crystal & space group & system & theory & remark & result \\
\hline
clean TiN (100) facet & - & tricarbonyl(2,3-dimethylbutadiene)ruthenium adsorbed on a full inhibitor layer of aniline (bound by aniline → C6H6N* + ½ H2; 4.5 per nm²), less one molecule per cell,, surface cell area 1.78 nm² & rev-vdW-DF2//r2SCAN+rVV10 & not checked against measurements & adsorption energy for molecular (undissociated) adsorption, negative if favourable -0.26 eV \\
non-crystalline In–Ga–Zn oxide with [In]:[Ga]:[Zn] = 5:1:3 & - & O atom (neighbours Ga at 1.89 Å (which has 4 O), Zn at 2.02 Å (4 O), In at 2.24 Å (6 O), In at 2.42 Å (5 O); 2.7 Å from the defect) at an O vacancy (charge 0; the missing O was bonded to 4 In; nearest metals In at 1.7 Å, In at 1.9 Å, In at 2.1 Å, In at 2.6 Å and Zn at 3.2 Å) & r2SCAN with half a core hole & such values missed their lab check; a learned potential made the glass; it may ionize in a larger cell & O K-edge XAS onset shift vs. the same atom in the defect-free structure -0.09 eV; O K-edge absorption centroid shift relative to the same atom without the defect -0.54 eV \\
3C-SiC (F-43m) with Ga on 1.56% of the Si sites (7.6×10²⁰ cm⁻³) & - & periodic array of neutral dopants, at the undoped r2SCAN lattice, no spin-orbit coupling & r2SCAN & not checked against measurements; one dopant per cell can't show mixed charge states & free-hole-to-acceptor ratio p/N$_{A}$ 1 \\
vacuum-separated ZrO$_{2}$ (100) slab containing 2 cation planes and constructed from the non-centrosymmetric orthorhombic structure (space group Pca2_1) & - & clean slab with relaxed in-plane lattice vectors, areas from the initial (as-cut) cell, polar axis along [001] & r2SCAN+rVV10 & this method missed its lab check; the film left that phase as it relaxed, and what it became depends on the search & percentage change from bulk in the separation of cation layers 1 and 2 (labelled from the surface inwards, mean of upper and lower faces) -8.5 % \\
TiCl4 adsorbed on bare cubic TaN(100), distorted & - & coverage 0.65 per nm², intact & r2SCAN+rVV10 & the thin slab distorts; the surface is metastable, as it has a lower form & shortest interfacial Ti-Ta bond, adsorbate Ti to substrate Ta 2.79 angstrom; shortest interfacial Cl-Ta bond, adsorbate Cl to substrate Ta 2.47 angstrom; shortest interfacial Ti-N bond, adsorbate Ti to substrate N 2.03 angstrom; largest change in Ti-Cl bond length on adsorption 0.297 angstrom \\
Mg-doped wurtzite ZnO with Mg on 58.3% of cation sites & - & fully relaxed, single Mg$_{28}$Zn$_{20}$O$_{48}$ SQS & PBEsol & not checked against measurements & unit-cell parameter a 3.260 angstrom; c lattice parameter 5.140 angstrom \\
cyclo[CH$_{2}$CH$_{2}$CH$_{2}$CH$_{2}$CH$_{2}$] adsorbate on the Ni-terminated δ-Ni$_{2}$Si(100) facet (axes b < a < c) & - & - & optB88-vdW//rev-vdW-DF2 & the same calculation in rev-vdW-DF2 missed its lab check & surface binding energy of the adsorbate, E$_{b}$ (negative if bound) -0.76 eV; ΔE$_{f}$ [CH$_{4}$(g)/H$_{2}$(g) reference] 2.71 eV \\
Al & Fm-3m & Ge on Al's site at the intrinsic stacking fault on (111) & r2SCAN (VASP) & - & germanium Bader net charge at the nearest site to the fault plane -1.3 e; distance from Ge on the site closest to the fault plane to its nearest Al neighbor 2.825 angstrom; off-center displacement of Ge at the site closest to the fault plane 0.03 angstrom; QTAIM charge of Ge at a site remote from the fault -1.3 e; d$_{min}$(Ge–Al) far from the fault 2.840 angstrom; Ge off-site displacement (far from the fault plane) 0.00 angstrom \\
elementary step Ta(CH$_{3}$)$_{2}$Cl* + * → Ta(CH$_{3}$)Cl* + CH$_{3}$* on Si-terminated TaSi$_{2}$(10$\bar{1}$2) & - & - & rev-vdW-DF2 & - & Ta-C bond length in the transition state (breaking bond) 3.70 angstrom; imaginary frequency of the transition state (magnitude, rigid slab) 38 cm-1; net atomic Bader charges summed over the adsorbate in the transition state -0.15 e; zero-point energy correction to the forward activation energy -0.02 eV \\
m-phase Hf$_{0.5}$Zr$_{0.5}$O$_{2}$ (P21/c) containing lutetium at 6.25% and tantalum at 6.25% of all cations & - & fully relaxed, single Hf$_{14}$Zr$_{14}$Lu$_{2}$Ta$_{2}$O$_{64}$ SQS & r2SCAN+rVV10 & - & mass density ρ 8.255 g/cm^3; effective polar phonon frequency 343 cm-1 \\
one Fe atom on free-standing monolayer h-BN with a six-atom hole (one ring) whose 6 rim atoms each carry one H & - & - & HSE06+rVV10 on r2SCAN+rVV10 geometries & the same calculation in r2SCAN+rVV10 missed its lab check; a lower path may be missing & transition-state energy for penetration relative to the free atom 1.08 eV; energy difference between the penetration transition state and an adatom on the pristine sheet, positive if the transition state is higher 1.07 eV \\
Ge(001)-(2×1) with all other surface sites capped by Cl & - & reaction B2H6(g) → BH3* + BH3(g) (dissociative adsorption) at the two atoms of one dimer (bare Ge and bare Ge), 2.56 nm² supercell & HSE06-D3(BJ)//r2SCAN+rVV10 with a ωB97M-V cluster correction & r2SCAN+rVV10 missed its lab check on barriers; the products lie above the transition state; the saddle covers only part of the step & surface reaction barrier from the adsorbed reactant, E$_{act}$ 1.01 eV; E$_{TS}$ relative to separated reactants 0.44 eV; overall activation energy, largest rise from any state to a later one, with desorption included 1.20 eV \\
gas-phase reaction BH2(SMe) → BH + MeSH & - & - & PBE0-D3(BJ) & - & absolute value of the TS imaginary frequency 934 cm-1; breaking B-H bond length in the transition state 1.724 angstrom; breaking B-S bond length in the transition state 1.924 angstrom; R$_{TS}$(S-H) for bond formation 1.407 angstrom \\
N_O defect in a-In-Zn-O (In/Zn = 1/2) & - & at an O site originally bonded to Zn at 1.93 Å, Zn at 2.07 Å, Zn at 2.07 Å, Zn at 2.15 Å, Zn at 2.16 Å & r2SCAN & a learned potential made the glass; not checked against measurements, and a related check on crystals missed; a single hole may be bound too weakly; one site in one model & trap depth E$_{c}$ − E$_{t}$ (+/0) 0.65 eV; trap depth E$_{c}$ − E$_{t}$ (0/-) 0.39 eV; trap level E$_{t}$ − E$_{v}$ (+/0) 0.26 eV; trap level E$_{t}$ − E$_{v}$ (0/-) 0.52 eV \\
β-Si3N4(0001) with 6.0 F and 6.0 NH per nm² & - & surface Si atom (bonded to F and 3 N; 1.3 Å below the surface's top heavy atom; one of 9 alike) & HSE06 ΔSCF on r2SCAN+rVV10 geometries & its lab check passed, but had no case like this & Si 2p3/2 core ionization energy (vacuum-level reference, calibrated using one measured peak) 107.52 eV; binding energy offset of the silicon 2p3/2 photoemission peak from the substrate's own peak 0.66 eV \\
hexafluoroacetylacetone (enol) adsorbed on bare CoSi2(111), ending in a Si-Co-Si trilayer & - & adsorbed as the whole molecule, 0.91 per square nanometre & r2SCAN+rVV10 & not checked against measurements & adsorption energy, negative when adsorption is favourable -1.58 eV \\